Simulation summary

## aluminum in place of nickel at an asymmetric 52.2° Σ75 (3 -4 0)/(2 -11 10) grain boundary in NiAl with the CsCl structure, lowest arrangement found, 6.5 antisite atoms per nm²
r²SCAN results
remark: not checked against measurements; may depend on the cell's size
segregation energy from a substitutional site in bulk NiAl (negative if bound) (mean per antisite atom): -1.15 eV

## interstitial H near the interface of SiO2 on the polar faces of 4H-SiC, 1.5 Å into the amorphous SiO2 from interface 2, the C face, (000-1), of 4H-SiC against SiO2, bonded to 2 O at charge +1, bonded to 1 O at charge -1
HSE results
remark: one site in one model; includes a wider rearrangement of the stack; the H stays a proton, with its electrons on the stack's own atoms; not converged with the cell's size; its depth differs with its charge; this method missed its lab check; includes rebonding
mass-weighted displacement ΔQ between the charge states (+1/-1): 15.5 amu^½ Å

## gas-phase reaction Sr(NEt2)2 → SrH(NEt2) + EtN=CHMe
CCSD(T)//PBE0-D3(BJ) results
remark: not checked against measurements; the saddle lies below the separated products
activation enthalpy at 298 K (one step): 86.1 kJ/mol

## Ca-doped, O-deficient tetragonal ZrO2 (P42/nmc) with Ca on 6.25% of cation sites and compensating vacancies on 3.12% of O sites, stress-free, one quasi-random Zr30Ca2O62 cell
LDA results
remark: not checked against measurements; the cell is held, and may deform if free
mean optical permittivity: 5.44

## bond scission in a free SiF2(NiPr2) molecule to form SiF2 and NiPr2
PBE0-D3(BJ)//ωB97X-D3(BJ) results
remark: not checked against measurements
bond dissociation energy at 0 K: 2.07 eV

## HO2⁻ oxidation of the silicon–hydrogen bond of SiHF2-H in aqueous medium, 3 further explicit waters, etchant at 1 mol/L, multistep oxidation
ωB97M-V/SMD//B3LYP-D4 results
remark: this method missed its lab check
Gibbs energy of the reactant complex relative to the separated reactants (25 °C): 20.2 kJ/mol
Gibbs energy of the first intermediate relative to the separated reactants (adduct, 25 °C): -55.3 kJ/mol
Gibbs energy of the second intermediate relative to the separated reactants (adduct, 25 °C): 9.7 kJ/mol
Gibbs energy of the third transition state relative to the separated reactants (Si-O forms and Si-O breaks, 25 °C): 24.6 kJ/mol
Gibbs energy of the third intermediate relative to the separated reactants (adduct, 25 °C): 2.4 kJ/mol
Gibbs energy of the fourth transition state relative to the separated reactants (4 H transfers, 25 °C): 21.4 kJ/mol

## TiN (Fm-3m), free-standing 0.64 nm thick (100) film, 3 atomic layers, 300 K, current along [011]
r²SCAN results
remark: not checked against measurements
ballistic conductance per width (Fermi level shifted by -0.2 eV): 9.09 G₀/nm
ballistic conductance per width (Fermi level shifted by -0.1 eV): 9.47 G₀/nm
ballistic conductance per width (Fermi level shifted by +0.1 eV): 9.92 G₀/nm
ballistic conductance per width (Fermi level shifted by +0.2 eV): 10.2 G₀/nm

## bare m-WO3(001) surface, ordered monolayer of the carboxylic acid C9H18O2 (R-COOH → RCOO* + H*, R = octyl, H* on a surface anion), 3.69 molecules per nm², 2 per cell
BEEF-vdW on rev-vdW-DF2 geometries results
remark: not checked against measurements; protons moved, so the layer isn't quite the equation's product
reaction energy per molecule (from the uncoated surface and the gas, negative if favourable): -1.37 eV

## amorphous InGaZnO4 (cooled at 270 K/ps), Ga atom (bonded to 4 O at 1.77 to 1.89 Å), defect-free, quenched sample 3
r²SCAN results
remark: such values missed their lab check; a learned potential made the glass
quadrupole coupling C_Q of ⁷¹Ga: -23.7 MHz
field-gradient asymmetry η: 0.39

## clean monoclinic ZrO2(-111) surface, O atom (bonded to Mo) of intact adsorbed MoO2Cl2, coverage 0.75 per nm²
r2SCAN+rVV10 results
remark: at best metastable, as a reacted form is lower
bond length O-Mo: 1.67 Å
height above the adsorbate-free surface's top heavy atom: 2.8 Å

## 4H-SiC (P63mc), Al on Si's site next to interstitial H, 4H polytype, charge 0, Cs symmetry, local vibrational mode: the 3rd highest of 4, mostly of atoms other than the defect's H and Al, in a phonon gap
PBEsol at r2SCAN's lattice results
remark: its lab check passed, but had no case like this
harmonic wavenumber: 715 cm-1

## Mo(111) surface reaction step N(CH3)2(s) + N2H4(s) → HN(CH3)2(s) + NH2NH(s), with (s) denoting an adsorbed surface species
rev-vdW-DF2 results
N-H distance in the transition state (breaking bond): 1.20 Å
N-H distance in the transition state (forming bond): 1.44 Å
magnitude of the transition state's imaginary frequency (rigid slab): 717 cm-1
net Bader charge on the adsorbate in the transition state: -0.58 e
zero-point correction to the forward barrier: -0.10 eV

## gas-phase reaction InH2(OEt) → InH(OEt) + H
a collision-limit estimate on PBE0-D3(BJ) results
remark: not checked against measurements
log10 of an upper bound on the high-pressure rate constant in s⁻¹ (200 °C): -14.1
log10 of an upper bound on the high-pressure rate constant in s⁻¹ (300 °C): -8.7
log10 of an upper bound on the high-pressure rate constant in s⁻¹ (400 °C): -5.0

## amorphous oxide with a metal composition of In:Ga:Zn = 4:2:3, Zn atom (bonded to 3 O; to 4 O without the defect; 2.62 Å from the defect) at an O vacancy (charge 0; the missing O was bonded to 2 In and 2 Zn; nearest metals In at 1.7 Å, In at 2.2 Å, Zn at 2.2 Å, Zn at 2.6 Å and In at 3.4 Å)
LAK on r2SCAN geometries results
remark: such values missed their lab check; a learned potential made the glass
quadrupole coupling C_Q of ⁶⁷Zn: 55.7 MHz

## Ge-I, substitutional tin impurity (SnGe)
DD-RSH-CAM results
remark: this method missed its lab check
only stable charge: 0.00 e

## reaction Ru(EtCp)2* → Ru(EtCp)* + (EtCp)* on Ru(0001) precovered with 7.5 O per nm², 1.59 nm² cell
r2SCAN+rVV10//rev-vdW-DF2 results
remark: the same calculation in rev-vdW-DF2 missed its lab check on clean surfaces' barriers; the clean surface's value is doubtful; DFT didn't follow the whole path
energy of the transition state less that on the clean surface, both relative to the gas: 0.34 eV

## Σ53 (720)[001] symmetric tilt grain boundary in diamond-cubic Si
GGA-PBEsol results
remark: not checked against measurements
grain boundary energy: 0.515 J/m²

## peroxy linkage formed by self-trapped holes (charge state +2) in an amorphous oxide of In and Ga in the atomic ratio 3:1, on atoms within a few Å of an O site at the top of the valence band, originally bonded to Ga at 1.81 Å, In at 2.08 Å, In at 2.09 Å
r²SCAN results
remark: a learned potential made the glass; not checked against measurements, and a related check on crystals missed; one site in one model
transition level below conduction band (+2/0): 1.20 eV
transition level above valence band (+2/0): 0.06 eV

## two-atom system of uncharged Nb and Ru in free space, lowest electronic state found, classical scattering by the repulsive part of the potential, by centre-of-mass energy
scalar-relativistic CCSD(T) results
remark: not checked against measurements; less sure, as one determinant describes the pair poorly
momentum-transfer cross section (at 100 eV): 4.34 Å²
momentum-transfer cross section (at 300 eV): 2.96 Å²
momentum-transfer cross section (at 1000 eV): 1.75 Å²
momentum-transfer cross section (at 3000 eV): 0.930 Å²

## bare Ru(0001) versus amorphous HfO2 with 6.7 OH per nm², initial uptake of HfI4 after the inhibitor butanal (100 Pa; a full layer wherever it stays), precursor at 10 Pa
transition-state theory on r2SCAN+rVV10 (no better than guessing on published processes) results
remark: this method missed its lab check on sticking probabilities; first steps on ideal surfaces, not a film's selectivity; one patch of a glass that a learned potential made; this approach missed its lab check on selectivity; uptake on HfO2 is rough; uptake on Ru(0001) is rough
log10 of the uptake rate on Ru(0001) over that on HfO2 (150 °C): -2.5
log10 of the uptake rate on Ru(0001) over that on HfO2 (250 °C): -3.0

## amorphous Al2O3 with 7.2 OH per nm², reaction Si(nPr)Cl3 → SiC3H7Cl2* + Cl* (Si(nPr)Cl3 = trichloro(propyl)silane), 1.11 nm² cell, gas at 10 Pa
transition-state theory on ωB97M-V//r2SCAN+rVV10 results
remark: r2SCAN+rVV10 missed its lab check on sticking probabilities; includes a surface proton's move; one patch of a glass that a learned potential made; other bonds change too; the product can fall back, so it assumes a further step that takes 1 s; the slab has a lower form; with estimated vibrations
log10 of the net rate per site in s⁻¹, ignoring competing reactions (150 °C): 2.4
log10 of the net rate per site in s⁻¹, ignoring competing reactions (250 °C): 0.1
log10 of the net rate per site in s⁻¹, ignoring competing reactions (350 °C): -2.3
log10 of the net rate per site in s⁻¹, ignoring competing reactions (450 °C): -4.1

## the reaction Mo(CO)6* → Mo(CO)5* + CO* on Si-terminated tetragonal MoSi2(112) precovered with 2.4 Cl per nm², 1.65 nm² cell
optB88-vdW//rev-vdW-DF2 results
remark: the same calculation in rev-vdW-DF2 missed its lab check on clean surfaces' barriers; it binds differently on the clean surface; the clean surface's cell may differ in width
energy of the transition state less that on the clean surface, both relative to the gas: 0.07 eV

## alpha-Si3N4, tantalum interstitial (Ta_i)
r2SCAN with HSE06 band edges results
remark: a lower state may be missing; spin-orbit coupling matters here, and is left out; less sure for a partly filled d or f shell; an unsure finite-size correction; the host's gap may be too narrow
transition level above valence band (+3/+2): 2.18 eV
transition level below conduction band (+3/+2): 3.95 eV

## single Rh atom on unsupported 1H-phase MoSe2 monolayer with one Mo atom removed
HSE06+rVV10 on r2SCAN+rVV10 geometries results
remark: not checked against measurements; leaving the opening costs more
barrier to pass through the sheet from its deepest site: 4.62 eV

## silicon oxidation by aqueous H2SO5 in the cluster approximation (Si-Si bond of Si(SiH3)2(OH)-SiH3), 3 further explicit waters, etchant at 1 mol/L, its parts already together, multistep oxidation
LC-ωPBE-D3(BJ)/SMD//B3LYP-D4 results
remark: this method missed its lab check; the change with temperature is unreliable
log10 of the Eyring rate per bond in s⁻¹ (80 °C, 1 mol/L of preassociated etchant): -4.3
log10 of the Eyring rate per bond in s⁻¹ (130 °C, 1 mol/L of preassociated etchant): -3.4

## (111)Si/SiO2 structure, O atom (bonded to 2 Si at 1.60 to 1.61 Å with an angle of 149°; 5.5 Å into the amorphous SiO2 from the interface) in a stack
r2SCAN ΔSCF on HSE06 geometries results
remark: atoms' shifts narrowly missed their lab check; one small model of the interface
core-level O 1s binding-energy shift (relative to the mean line inside the amorphous SiO2): -0.05 eV

## cubic Y2O3, silicon replacing yttrium (SiY), charge -1, C1 symmetry, local vibrational mode: the 2nd highest of 3, mainly a stretch of O-Si
r²SCAN results
remark: its lab check passed, but had no case like this
isotope shift of the harmonic wavenumber (³⁰Si in place of ²⁸Si at the defect's Si): -9.4 cm-1
isotope shift of the harmonic wavenumber (¹⁸O in place of ¹⁶O at an O 1.70 Å from the defect's Si): -21.0 cm-1

## a-SiOCN containing 11 at.% H (Si40O40N18C10H14 cell), reaction Si-N + H2 → Si-H + H-N of one molecule with one Si-N bond, at one 1.77 Å bond picked as typical, with the attacked Si bonded to 1 O, 2 N and 1 C, and the leaving N to 3 Si at angles of 107° and 122° to the bond
r2SCAN+rVV10 results
remark: not checked against measurements; the glass is a bond-switching model
energy of the molecule beside the bond before it reacts (relative to the free gas and the empty glass): 1.34 eV

## AlBr3 adsorbed on Al-terminated Al3Ti(110)
r2SCAN+rVV10//rev-vdW-DF2 results
remark: the same calculation in rev-vdW-DF2 missed its lab check on binding energies
harmonic free energy of adsorption at 10 Pa (200 °C): -0.97 eV
harmonic free energy of adsorption at 10 Pa (300 °C): -0.71 eV
harmonic free energy of adsorption at 10 Pa (400 °C): -0.46 eV

## Hf1 O4 Zr1 (Pc), interstitial calcium (Ca_i) diffusion, an ordered alloy, path: the lowest for long-range travel along one line, charge +2
GGA-PBEsol results
remark: depends on the cell's size; not checked against measurements
migration barrier: 2.07 eV

## AbbA BaC-stacked antiparallel heterobilayer of SnS2 on GaS, sites lettered from the bottom, anions in capitals, strained to a common lattice
r2SCAN+rVV10 results
remark: not checked against measurements
interlayer spacing between the facing atomic planes: 3.148 Å
electrostatic potential step (vacuum above minus below): -27.9 mV
interlayer shear mode of rigid layers: 16.8 cm-1
interlayer breathing mode of rigid layers: 31.5 cm-1
electron transfer from the lower layer to the upper: 1.17 ×10¹² cm⁻²

## am-HfO2 with a surface OH concentration of 6.7 per nm², C atom (bonded to H and 2 C; one of 4 alike) of intact adsorbed MgCp2, coverage 0.84 per nm²
r2SCAN ΔSCF on r2SCAN+rVV10 geometries results
remark: not checked against measurements; one small patch, and a learned potential made the glass; partly dissociated, with a bond stretched by over 18%
core-level C 1s binding-energy shift (relative to C bonded to H, 2 C and Mg in gaseous MgCp2): -2.22 eV
initial-state part of the C 1s shift (relative to C bonded to H, 2 C and Mg in gaseous MgCp2): -1.15 eV
final-state (screening) part of the C 1s shift (relative to C bonded to H, 2 C and Mg in gaseous MgCp2): -1.07 eV